DFT results

At the r2SCAN level, V2SrP4O14 (space group No. 2) shows a maximum atom-resolved spin moment of 1.651 μ_B. At the HSE06 level, Ca6VS4O4 (space group I4/mmm) shows a maximum atom-resolved spin moment of 1.026 μ_B. At the HISS level, MnLa2MgO6 (space group No. 148) shows a maximum atom-resolved spin moment of 2.740 μ_B. According to SCAN+rVV10, a (11-20) slab of CrRbSe2 (space group No. 160) (film thickness 5.7 Å) (remark: doubtful: the cell's symmetry or starting geometry may have kept it from a lower structure) has a maximum atom-resolved spin moment of 3.254 μ_B. According to r2SCAN+rVV10, Rb4IrO4 (space group I4/m) (remark: not the ground state) has a maximum atom-resolved spin moment of 1.368 μ_B. At the PBEsol level, a (100) slab of HoSF (space group No. 129) (film thickness 7.5 Å) shows a maximum atom-resolved spin moment of 3.778 μ_B. According to LDA, neutral C on the N site (C_N) in C3N (space group No. 65) (32-atom host supercell) (remark: doubtful: differences from other cells or methods may come from unequal k-meshes, smearings or other settings) has a maximum atom-resolved spin moment of 0.000 μ_B. According to HSE06, a (100) slab of terbium oxychloride (space group No. 129) (film thickness 5.8 Å) has a maximum atom-resolved spin moment of 5.892 μ_B. According to HSEsol, a (100) slab of GdRbTe4 (space group No. 125) (film thickness 10.1 Å) has a maximum atom-resolved spin moment of 7.105 μ_B. At the HSE06 level, a (010) slab of NbVO4 (space group No. 60) (film thickness 17.2 Å) shows a maximum atom-resolved spin moment of 1.602 μ_B. At the HSE06 level, C substituting for O (next to 1 Sn) in Ruddlesden-Popper Ba2SnO4 (space group I4/mmm) (25% C) (remark: doubtful) shows a maximum atom-resolved spin moment of 1.212 μ_B. At the LDA level, neutral S on the Mo site (S_Mo) (site 2 of 3) in Mo2STe3 (space group No. 187) (36-atom host supercell) shows a maximum atom-resolved spin moment of 0.000 μ_B. At the PBEsol+SOC level, RbHoS2 (space group R-3m) (remark: not the ground state) shows a maximum atom-resolved spin moment of 3.633 μ_B and a largest single-atom μ_orb (magnitude) of 3.802 μ_B. According to HSEsol, Cd replacing Ni (Cd_Ni) in NiBiF6 (space group No. 148) (1 of 4 replaced) (remark: doubtful: the cells may differ in a second way, such as a distortion that only some of them made, so their differences needn't come from the stated change) has a maximum atom-resolved spin moment of 0.891 μ_B. At the PBEsol level, Ti2FeLiO6 (space group No. 146) (remark: not the ground state) shows a maximum atom-resolved spin moment of 3.813 μ_B. At the r2SCAN level, a (11-20) slab of potassium hexafluoroiridate(V) (space group No. 166) (film thickness 15.2 Å) shows a maximum atom-resolved spin moment of 1.056 μ_B. According to HISS, MgSc2Co (space group P4/mmm) has a maximum atom-resolved spin moment of 1.720 μ_B. According to LMBJ, a neutral H interstitial (H_i) in CaIrO3-type sodium zinc fluoride (30-atom host supercell) has a maximum atom-resolved spin moment of 0.382 μ_B. According to HSEsol, a neutral O interstitial (O_i) in MnW2B2 (space group No. 127) (30-atom host supercell) (remark: not the ground state; doubtful: the result may have an error that comes from the set-up or the analysis) has a maximum atom-resolved spin moment of 3.199 μ_B. At the r2SCAN-L level, NiScF5 (space group No. 15) (remark: not the ground state) shows a maximum atom-resolved spin moment of 1.737 μ_B. According to r2SCAN+rVV10, nickel metavanadate (space group No. 15) has a maximum atom-resolved spin moment of 1.681 μ_B. According to HISS, Fe2Ba2OS2F2 (space group No. 139) has a maximum atom-resolved spin moment of 3.540 μ_B. At the HSE06 level, VMnSb2O8 (space group No. 65) shows a maximum atom-resolved spin moment of 3.699 μ_B. At the SCAN+rVV10 level, FeKSSe (space group No. 3) shows a maximum atom-resolved spin moment of 3.366 μ_B. According to HISS, WTi3O8 (space group Immm) has a maximum atom-resolved spin moment of 0.630 μ_B. At the EV93 level, a neutral H interstitial in CsCl2 (space group I4/mmm) (30-atom cell) (remark: doubtful: differences from other cells or methods may come from unequal k-meshes, smearings or other settings) shows a maximum atom-resolved spin moment of 0.402 μ_B. According to HISS, a (100) slab of CrLi2NaO4 (space group No. 121) (film thickness 12.5 Å) has a maximum atom-resolved spin moment of 0.881 μ_B. According to optB88-vdW+U, copper metasilicate (space group No. 51) (remark: not the ground state) has a maximum atom-resolved spin moment of 0.705 μ_B. According to PBEsol+U+D3(BJ)-ATM, KSmPdO3 (space group C2/m) has a maximum atom-resolved spin moment of 4.878 μ_B. At the r2SCAN level, the (100) surface of PuOBr (space group P4/nmm) (10.1 Å film) shows a maximum atom-resolved spin moment of 5.009 μ_B. According to HSE06, a (11-20)-oriented film of MoBaF6 (roughly 11 angstroms thick, using the ordered phase's crystallographic axes, outermost fluorine atoms replaced by chlorine) has a maximum atom-resolved spin moment of 1.733 μ_B. According to PBEsol, the (0001) surface of Mn3N2 (space group R-3c) (6.8 Å film) (remark: doubtful: two programs disagree under PBEsol) has a maximum atom-resolved spin moment of 1.857 μ_B.